- tetragonal (P42/nmc) ZrO2 with Ge on 6.25% of the cation sites, stress-free, one quasi-random Zr30Ge2O64 cell: r2SCAN (remark: not checked against measurements) calculated band gap (counting any defect levels) 4.6 eV
- thermal ALD of NiSi on Ni/Si-terminated NiSi(111) from Ni(Me-amd)2, then Si3H8, doses: 10 Pa for 2 s then 100 Pa for 10 s, with 5 s purges, Me-amd: N,N'-dimethylacetamidinate: a mean-field microkinetic model on RPBE//rev-vdW-DF2 (worse than guessing on published processes) (remark: this model missed its lab check; growth from the precursor alone may be false; the precursor already loosens a ligand as it lands; the model has no sink for the precursor's carbon, so any that stays limits growth; saturation is unsure, as dense layers rebuild the surface; self-limited growth, off the film's composition) net Ni growth per cycle (200 °C) 2.4 atoms/nm², net Si growth per cycle (200 °C) 1.2 atoms/nm²
- Cd + Hf system (two neutral atoms in free space), vs. E<sub>cm</sub>, classical scattering on the repulsive part of V(r), lowest state found: scalar-relativistic CCSD(T) (remark: not checked against measurements) momentum-transfer cross section (at 100 eV) 5.29 Å², momentum-transfer cross section (at 300 eV) 3.39 Å²
- gaseous Ni(dmap)⁺, triplet, cation of: (1-dimethylamino-2-propoxo)nickel: ωB97M-V//ωB97X-D3(BJ) (remark: the singlet is spin-contaminated, so the true gap may differ much) electronic energy of the singlet relative to the triplet 0.32 eV
- a-InGaZnO<sub>4</sub> model prepared by cooling at 270 K/ps, Zn atom (bonded to 4 O; 3.20 Å from the defect) at an O vacancy (charge +2; the missing O was bonded to 1 In, 1 Ga and 1 Zn; nearest metals Zn at 1.7 Å, In at 2.1 Å, Ga at 2.9 Å, Zn at 3.2 Å and Zn at 3.5 Å): r2SCAN (remark: not checked against measurements; a learned potential made the glass; includes a lasting rearrangement of the glass; without the cell's charged background, about 0.2 eV higher per unit of positive charge; with the core hole its sign may differ) initial-state Zn 1s binding-energy shift (relative to its element's mean in the defect-free film) 0.71 eV, initial-state Zn 1s binding-energy shift (relative to the same atom without the defect) 0.31 eV
- bare Mo(110) slab, surface Mo atom (bonded to 10 Mo, and to N of the adsorbate; 0.2 Å above the adsorbate-free surface's top heavy atom; one of 3 alike) beside intact adsorbed Zr(NMe2)4, 0.89 nm⁻² coverage: r2SCAN+rVV10 shortest bond length Mo-Mo 2.72 Å, longest bond length Mo-Mo 3.22 Å, bond length Mo-N (to the adsorbate) 2.31 Å
- reaction Ir(acac)(CO)2(g) → Ir(s) + 3/2 C2H2(g) + 4 CO(g) + 2 H2(g), acac: acetylacetonate: RPBE//rev-vdW-DF2 (remark: this method missed its lab check, putting depositions too far uphill) electronic reaction energy 7.30 eV, reaction free energy with each gas at 1 bar (200 °C) 1.96 eV, reaction free energy with each gas at 1 bar (300 °C) 1.02 eV, reaction free energy with each gas at 1 bar (400 °C) 0.08 eV
- gas-phase ion-pair formation e⁻ + HfCl3(NEt2) → HfCl3⁻ + NEt2⁺ (rearranged) + e⁻: B2GP-PLYP-D3(BJ)//ωB97X-D3(BJ) (remark: not checked against measurements) thermochemical threshold energy at 0 K 8.11 eV
- amorphous SiO2 with 4.1 OH per nm², reaction O-H* + HfCpCl3 → O-HfCl3* + CpH (HfCpCl3 = trichloro(cyclopentadienyl)hafnium) at a full inhibitor layer of bis(dimethylamino)dimethylsilane (bound by SiMe2(NMe2)2 + H* → SiC4H12N* + C2H7N; 2.1 per nm²), less one molecule per cell,, 1.45 nm² cell, gas at 10 Pa: transition-state theory on rev-vdW-DF2//r2SCAN+rVV10 (remark: not checked against measurements; one patch of a glass that a learned potential made; the reference layer relaxed to a lower form; the slab has a lower form; with estimated vibrations) log10 of the net rate per site in s⁻¹, ignoring competing reactions (150 °C) -13.8, log10 of the net rate per site in s⁻¹, ignoring competing reactions (250 °C) -11.7, log10 of the net rate per site in s⁻¹, ignoring competing reactions (350 °C) -10.2
- Si(001)-(2×1) with no spectator adsorbates around the reaction site, reaction BCl* → B* + Cl* (decomposition of an adsorbed fragment; the group's Cl moves to a surface Si atom that is bonded to its site) bridging neighbouring atoms of two dimers in one row (Si and Si), A = 2.36 nm² per surface cell: r2SCAN+rVV10 (remark: the surface rearranged as it relaxed) zero-point correction to the activation barrier -0.04 eV
- a regular Zn-O bond near the interface of amorphous Al2O3 on amorphous InGa3Zn2O8, 1.6 Å into the amorphous InGa3Zn2O8 from interface 1, total charge 0, reaction: Zn-O + H2O → Zn-OH + H-O: HSE06 (remark: one path at one site in one model; the bonds that change differ from those named; not checked against measurements) energy of the initial state relative to the neutral site alone and H2O in the gas -0.28 eV, energy of the transition state relative to the neutral site alone and H2O in the gas 0.55 eV, energy of the final state relative to the neutral site alone and H2O in the gas 0.07 eV
- Hf4CuSi4 (C2/m), r2SCAN structure, axes b < c < a: r2SCAN + spin-orbit coupling + Boltzmann transport with a constant mean free path (remark: the same calculation in r2SCAN missed its lab check) ordinary weak-field Hall coefficient at 295 K (negative if electron-like) (averaged over directions) 6.64 ×10⁻¹⁰ m³/C
- amorphous In-Ga-Zn oxide (In:Ga:Zn = 2:1:2), O atom (bonded to 1 In, 1 Ga and 2 Zn; 2.50 Å from the defect) at interstitial H (charge -1; as H on metal; nearest metals Zn at 1.8 Å, In at 1.8 Å, Zn at 3.0 Å, Ga at 3.0 Å and In at 3.0 Å): HSE06 on r2SCAN geometries (remark: such values missed their lab check; a learned potential made the glass; usually not the lowest form at this charge; includes a lasting rearrangement of the glass) quadrupole coupling C_Q of ¹⁷O 3.28 MHz
- GaAs (F-43m) with Si replacing 1.56% of the As atoms (3.4×10²⁰ cm⁻³), periodic neutral impurities, r2SCAN lattice of the undoped host, spin-orbit coupling neglected: LAK on r2SCAN geometries (remark: not checked against measurements) Fermi level below the valence band edge (undoped host with as many holes in rigid bands) 0.141 eV, density of states at the Fermi level (undoped host with as many holes in rigid bands) 3.7e+21 per eV per cm³
- Pca2_1 HfO<sub>2</sub> (001) slab in vacuum (6 cation layers), polar axis along c, 1×2 cell, F⁻ adsorption on the positive face and F-for-O substitution on the negative face, 1 of each per 52 Å² cell: PBEsol on r2SCAN+rVV10 geometries (remark: not checked against measurements; includes the effect of the field from its faces' net charge) excess energy per surface area (mean of both faces, relative to the crystal and free HF and H2O at 0 K) 1.497 J/m², energy relative to the bulk monoclinic (P21/c) phase and free HF and H2O at 0 K 468.0 meV per cation
- amorphous In-Ga-Zn oxide (In:Ga:Zn = 1:3:6), O atom (bonded to 1 Ga and 3 Zn at 1.91 to 2.11 Å), defect-free, quenched sample 4: r2SCAN (remark: such values missed their lab check; a learned potential made the glass) quadrupole coupling C_Q of ¹⁷O -2.79 MHz, field-gradient asymmetry η 0.75